DFT results

[rev-vdW-DF2] SiH2Cl2 adsorbed on the Ru(0001)(2×2)-O surface with O in hcp hollows at 1/4 ML, molecular adsorption, coverage 0.99 nm⁻² (remark: not checked against measurements; at best metastable, as a reacted form is lower in r2SCAN+rVV10): energy of adsorption, negative when adsorption is favorable = -0.69 eV
[rev-vdW-DF2//r²SCAN+rVV10] MeOH adsorbed on fluorinated anatase TiO2(101), with 5.2 terminal F and 5.2 bridging F per nm², coverage 0.86 per nm², intact (remark: not checked against measurements): energy of adsorption, negative when adsorption is favorable = -0.46 eV
[ωB97M-V//r²SCAN+rVV10] BF3 adsorbed on bare α-quartz SiO2(0001), closed by siloxane bridges, coverage 0.70 per nm², intact (remark: not checked against measurements): energy of adsorption, negative when adsorption is favorable = -0.29 eV
[rev-vdW-DF2//r²SCAN+rVV10] Hf(OEt)4 adsorbed on bare Cu2O(111), molecular adsorption, coverage 0.81 nm⁻² (remark: not checked against measurements; counts from the monomer, though the vapour can be largely dimers): energy of adsorption, negative when adsorption is favorable = -3.21 eV
[RPBE//rev-vdW-DF2] MoOI2 adsorbed on Si-terminated hexagonal MoSi2(10-11) (remark: the same calculation in rev-vdW-DF2 missed its lab check): E_ad (negative = bound) = -2.89 eV, formation energy ΔE_f with respect to solid molybdenum and gaseous HI, H2O and H2 = -2.46 eV
[r²SCAN+rVV10] O2 adsorbed on chlorinated monoclinic HfO2(-111), with 2.3 terminal Cl and 6.9 bridging Cl per nm², coverage 0.76 per nm², intact (remark: not checked against measurements): energy of adsorption, negative when adsorption is favorable = -0.13 eV
[RPBE//rev-vdW-DF2] MoO2Br2 adsorbed on Mo(110) precovered with 23.2 B per nm², 1.12 nm² cell (remark: the same calculation in rev-vdW-DF2 missed its lab check on clean surfaces): E_ad (negative = bound) = 0.30 eV
[r²SCAN+rVV10] EtSH adsorbed on a free monolayer of MoS2, molecular adsorption, coverage 0.72 nm⁻² (remark: not checked against measurements): energy of adsorption, negative when adsorption is favorable = -0.33 eV
[optB88-vdW//rev-vdW-DF2] Ni(CH2CHCH2)2 on the mixed nickel/silicon-terminated NiSi (111) surface (remark: the same calculation in rev-vdW-DF2 missed its lab check): E_ad (negative = bound) = -3.25 eV, formation energy referenced to solid Ni and gas-phase CH4 and H2 = 4.02 eV
[rev-vdW-DF2] Al(C2H5)3 on the mixed aluminum/rhodium-terminated RhAl (110) surface (remark: this method missed its lab check): E_ad (negative = bound) = -1.74 eV, formation energy referenced to solid Al and gas-phase CH4 and H2 = 2.67 eV
[r²SCAN+rVV10 in VASP] F2 adsorbed on Si(100)-(2×1), with one Cl on each dimer atom, coverage 0.85 per nm², intact (remark: not checked against measurements; at best metastable, as a reacted form is lower in r2SCAN+rVV10): energy of adsorption, negative when adsorption is favorable = -0.14 eV
[optB88-vdW//rev-vdW-DF2] O2 on Pt(111) (remark: the same calculation in rev-vdW-DF2 missed its lab check): E_ad (negative = bound) = -0.85 eV, energy of formation from H2O(g) and H2(g) = 3.92 eV
[vdW-DF2] hexafluoroacetylacetone (enol) adsorbed on TiN(111), with a full layer of O in the places of the next N, and H on one O in three, coverage 1.08 per nm², intact (remark: not checked against measurements; an idealized termination; a bond of the surface opens): energy of adsorption, negative when adsorption is favorable = -1.55 eV
[HSE06-D3//r²SCAN+rVV10] atomic H adsorbed on fluorinated monoclinic ZrO2(001), with 7.5 bridging F per nm², coverage 0.93 per nm² (remark: not checked against measurements): energy of adsorption, negative when adsorption is favorable = -1.11 eV, adsorption energy with respect to 1/2 H2(g) = 1.15 eV
[r²SCAN+rVV10//rev-vdW-DF2] TiCl4 on Al-terminated Al3Ti(110) (remark: the same calculation in rev-vdW-DF2 missed its lab check): E_ad (negative = bound) = -2.47 eV, formation energy referenced to solid Ti and gas-phase HCl and H2 = -7.51 eV
[HSE06-D3//r²SCAN+rVV10] 3-hexyne adsorbed on diamond(100)-(2×1), with one H on each dimer atom, molecular adsorption, coverage 0.99 nm⁻² (remark: not checked against measurements): energy of adsorption, negative when adsorption is favorable = -0.52 eV
[HSE06-D3//r²SCAN+rVV10] N2H4 adsorbed on the clean, buckled-dimer Ge(100)-p(2×2) surface, molecular adsorption, coverage 0.78 nm⁻² (remark: the same calculation in r2SCAN+rVV10 missed its lab check): energy of adsorption, negative when adsorption is favorable = -1.38 eV
[HSE06-D3//r²SCAN+rVV10] adsorbed HfCl4 on an unsupported WSe2 monolayer, molecular adsorption, coverage 0.66 nm⁻² (remark: not checked against measurements): energy of adsorption, negative when adsorption is favorable = -0.83 eV
[rev-vdW-DF2] SiHF3 adsorbed on Si-terminated CoSi2(111) (remark: this method missed its lab check): E_ad (negative = bound) = -0.20 eV, formation energy (gas-phase references: HF, SiH4, H2) = -4.11 eV
[r²SCAN+rVV10//rev-vdW-DF2] AlBrI2 adsorbed on Al-terminated γ-TiAl(110) (remark: the same calculation in rev-vdW-DF2 missed its lab check; some starts fell apart, so it may be short-lived; the slab's lower magnetic state isn't used): E_ad (negative = bound) = -2.37 eV, formation energy ΔE_f with respect to solid aluminum and gaseous HBr, HI and H2 = -5.30 eV
[RPA@PBEsol//r²SCAN+rVV10] EtSH adsorbed on amorphous Si3N4 with 4.3 NH2 and 4.3 NH per nm², molecular adsorption, coverage 0.86 nm⁻² (remark: not checked against measurements; one small patch, and a learned potential made the glass; the surface is metastable, as it has a lower form): energy of adsorption, negative when adsorption is favorable = -0.45 eV
[RPBE-D3//r²SCAN+rVV10] SiH2(NEt2)2 adsorbed on fluorinated α-Al2O3(0001), with 15.3 bridging F per nm², coverage 0.73 per nm², intact (remark: not checked against measurements): energy of adsorption, negative when adsorption is favorable = -0.57 eV
[r²SCAN+rVV10//rev-vdW-DF2] H2O on O-precovered Rh(111) (7.9 O/nm²), surface cell area 1.01 nm² (remark: the same calculation in rev-vdW-DF2 missed its lab check on clean surfaces; the layer rearranges into a higher form than its reference, and a lower one may exist; the search may have missed a lower arrangement of the layer; the slab's lower magnetic state isn't used): E_ad (negative = bound) = -0.60 eV, change in adsorption energy relative to the clean surface (positive = weaker binding) = 0.05 eV
[HSE06-D3//r²SCAN+rVV10] NH3 adsorbed on bare hexagonal La2O3(0001), coverage 0.83 per nm², intact: energy of adsorption, negative when adsorption is favorable = -0.70 eV